First-principles data

AuBiPd<sub>2</sub>(110) surface in Fm-3m, 4.6 Å film by DFT-HSE06 -> electron work function 4.40 eV